| Compound | Space group | System | Theory | Nuclear quadrupole coupling constant (NQCC) of gallium-69 [MHz] | Voronoi spin population of the atom [electrons] |
|---|---|---|---|---|---|
| GaN | - | Mn–vacancy complex (Mn_Ga–v_N), charge 0, spin 5/2, about Cs symmetry, nucleus: Ga with 4 N at 1.91 to 1.95 Å, 3.16 Å from the atom with the most spin | DD-PBE0 on HSE06 geometries | -9.07 | 0.010 |
| β-Ga2O3 | C2/m | Li on Ga's site next to a vacancy of O, charge +2, spin 1, on the Ga site with 4 O at a mean 1.84 Å and the O site with 3 Ga at a mean 1.91 Å, about Cs symmetry, nucleus: Ga with 4 O at 1.83 to 1.87 Å, 3.31 Å from the atom with the most spin, mean of 2 alike | DD-PBE0 on HSE06 geometries | 18.0 | -0.002 |